non-crystalline InGaZnO4 formed by cooling at 3 kelvin per picosecond, Zn atom (neighbours O at 1.91, 1.95 and 2.01 Å; nearest metal Zn at 2.84 Å; 1.88 Å from the defect) at an O vacancy with one H 2.8 Å away (charge 0; as H on metal; the missing O was bonded to 1 Ga and 3 Zn; the metals nearest to the vacant site are Zn at 1.9 Å, In at 2.2 Å, Zn at 2.6 Å, Zn at 2.7 Å and Zn at 3.1 Å)
functional: LAK on r2SCAN geometries
remark: not checked against measurements; a learned potential made the glass; it may ionize in a larger cell; the isotropic part lacks core polarization; this form is never the stable one in HSE06
contact hyperfine coupling to the Zn-67 nucleus: 241 MHz
smallest-magnitude principal component of the zinc-67 hyperfine interaction: 233 MHz
⁶⁷Zn hyperfine coupling A_yy (intermediate-magnitude principal value): 234 MHz
largest-magnitude principal value of the ⁶⁷Zn hyperfine tensor: 257 MHz

amorphous GaZnO_x (Ga/Zn = 1/5), Zn atom (neighbours O at 1.96, 2.00 and 2.09 Å; nearest metal Zn at 2.75 Å; 2.11 Å from the defect) with the most spin in its sphere at an O vacancy holding one H (charge 0; as H on metal; the missing O was bonded to 4 Zn; nearest metals Zn at 2.0 Å, Zn at 2.0 Å, Zn at 2.1 Å, Zn at 2.3 Å and Zn at 3.5 Å)
functional: DFT (r2SCAN)
remark: not checked against measurements; a learned potential made the glass; it may ionize in a larger cell; the isotropic part lacks core polarization; this form is never the stable one in HSE06
contact hyperfine coupling to the Zn-67 nucleus: 342 MHz
smallest-magnitude principal component of the zinc-67 hyperfine interaction: 330 MHz
⁶⁷Zn hyperfine coupling A_yy (intermediate-magnitude principal value): 334 MHz
largest-magnitude principal value of the ⁶⁷Zn hyperfine tensor: 361 MHz

amorphous GaZnO_x (Ga/Zn = 5/1), Zn atom (neighbours O at 1.93, 1.99, 2.00, 2.18 and 2.33 Å; nearest metal Ga at 2.97 Å; 5.13 Å from the defect) at an O vacancy (charge +1; the missing O was bonded to 3 Ga; nearest metals Ga at 1.9 Å, Ga at 2.1 Å, Ga at 2.9 Å, Ga at 3.0 Å and Zn at 3.5 Å)
functional: HSE06 on r2SCAN geometries
remark: not checked against measurements; a learned potential made the glass; the isotropic part lacks core polarization; this form is never the stable one in HSE06
contact hyperfine coupling to the Zn-67 nucleus: 11.9 MHz
smallest-magnitude principal component of the zinc-67 hyperfine interaction: 11.3 MHz
⁶⁷Zn hyperfine coupling A_yy (intermediate-magnitude principal value): 11.4 MHz
largest-magnitude principal value of the ⁶⁷Zn hyperfine tensor: 13.1 MHz

amorphous GaZnO_x (Ga/Zn = 1/1), Zn atom (neighbours O at 1.90, 1.95 and 2.04 Å; nearest metal Ga at 2.68 Å; 2.38 Å from the defect) at an O vacancy (charge +1; the missing O was bonded to 2 Ga and 1 Zn; nearest metals Ga at 1.6 Å, Ga at 2.0 Å, Zn at 2.4 Å, Zn at 3.1 Å and Zn at 3.2 Å)
functional: HSE06 on r2SCAN geometries
remark: not checked against measurements; a learned potential made the glass; the isotropic part lacks core polarization; this form is never the stable one in HSE06
contact hyperfine coupling to the Zn-67 nucleus: 145 MHz
smallest-magnitude principal component of the zinc-67 hyperfine interaction: 132 MHz
⁶⁷Zn hyperfine coupling A_yy (intermediate-magnitude principal value): 135 MHz
largest-magnitude principal value of the ⁶⁷Zn hyperfine tensor: 169 MHz

amorphous InZnO_x (In/Zn = 1/3), Zn atom (neighbours O at 1.85, 1.87 and 2.04 Å; nearest metal Zn at 2.87 Å; 2.71 Å from the defect) at an O vacancy holding one H (charge 0; as H on metal; the missing O was bonded to 4 Zn; nearest metals Zn at 1.9 Å, Zn at 2.1 Å, Zn at 2.1 Å, Zn at 2.7 Å and Zn at 3.3 Å)
functional: LAK on r2SCAN geometries
remark: not checked against measurements; a learned potential made the glass; the structure isn't a minimum in HSE06; it may ionize in a larger cell; the isotropic part lacks core polarization; this form is never the stable one in HSE06
contact hyperfine coupling to the Zn-67 nucleus: 87.0 MHz
smallest-magnitude principal component of the zinc-67 hyperfine interaction: 77.0 MHz
⁶⁷Zn hyperfine coupling A_yy (intermediate-magnitude principal value): 82.0 MHz
largest-magnitude principal value of the ⁶⁷Zn hyperfine tensor: 102 MHz

non-crystalline In–Ga–Zn oxide with [In]:[Ga]:[Zn] = 1:3:6, metal with the most spin at an O vacancy holding one H (charge 0; with one electron trapped on metals)
functional: DFT (r2SCAN)
remark: not checked against measurements; a learned potential made the glass; the isotropic part lacks core polarization; such forms are almost never the stable ones; most sites may ionize in a larger cell
mean isotropic hyperfine constant a_iso for ⁶⁷Zn over 8 sites where that is Zn: 335 MHz
min. A_iso(⁶⁷Zn) of 8 sites where that is Zn: 250 MHz
A_iso for ⁶⁷Zn (max, 8 Zn sites): 451 MHz
1σ dispersion of A_iso(⁶⁷Zn) among 8 sites where that is Zn: 71 MHz

amorphous InZnO_x (In/Zn = 1/5), Zn atom (neighbours O at 1.95, 1.96, 1.99 and 2.05 Å; nearest metal Zn at 2.82 Å; 4.84 Å from the defect) at an O vacancy with one H 3.3 Å away (charge 0; as H on metal; the missing O was bonded to 4 Zn; the metals nearest to the vacant site are In at 1.8 Å, Zn at 2.0 Å, Zn at 2.1 Å, In at 2.5 Å and Zn at 3.4 Å)
functional: DFT (r2SCAN)
remark: not checked against measurements; a learned potential made the glass; it may ionize in a larger cell; the isotropic part lacks core polarization; this form is never the stable one in HSE06
contact hyperfine coupling to the Zn-67 nucleus: 14.1 MHz
smallest-magnitude principal component of the zinc-67 hyperfine interaction: 13.2 MHz
⁶⁷Zn hyperfine coupling A_yy (intermediate-magnitude principal value): 13.5 MHz
largest-magnitude principal value of the ⁶⁷Zn hyperfine tensor: 15.6 MHz

non-crystalline In–Ga–Zn oxide with [In]:[Ga]:[Zn] = 2:1:3, Zn atom (neighbours O at 1.92, 1.96 and 2.08 Å; nearest metal Zn at 2.64 Å; 1.59 Å from the defect) with the most spin in its sphere at an O vacancy with one H 3.5 Å away (charge 0; as H on metal; the missing O was bonded to 1 Ga and 3 Zn; the metals nearest to the vacant site are Zn at 1.6 Å, Zn at 2.0 Å, Zn at 2.0 Å, Zn at 2.2 Å and Zn at 3.2 Å)
functional: LAK on r2SCAN geometries
remark: not checked against measurements; a learned potential made the glass; the isotropic part lacks core polarization; this form is never the stable one in HSE06
contact hyperfine coupling to the Zn-67 nucleus: 322 MHz
smallest-magnitude principal component of the zinc-67 hyperfine interaction: 311 MHz
⁶⁷Zn hyperfine coupling A_yy (intermediate-magnitude principal value): 312 MHz
largest-magnitude principal value of the ⁶⁷Zn hyperfine tensor: 344 MHz

amorphous GaZnO_x (Ga/Zn = 2/1), Zn atom (neighbours O at 1.94, 1.97, 1.97 and 2.34 Å; nearest metal Ga at 2.98 Å; 3.84 Å from the defect) at an O vacancy (charge +1; the missing O was bonded to 2 Ga and 1 Zn; nearest metals Ga at 1.7 Å, Zn at 2.3 Å, Ga at 3.1 Å, Ga at 3.3 Å and Ga at 3.4 Å)
functional: DFT (r2SCAN)
remark: not checked against measurements; a learned potential made the glass; it may ionize in a larger cell; the isotropic part lacks core polarization; this form is never the stable one in HSE06
contact hyperfine coupling to the Zn-67 nucleus: 23.2 MHz
smallest-magnitude principal component of the zinc-67 hyperfine interaction: 22.3 MHz
⁶⁷Zn hyperfine coupling A_yy (intermediate-magnitude principal value): 23.0 MHz
largest-magnitude principal value of the ⁶⁷Zn hyperfine tensor: 24.3 MHz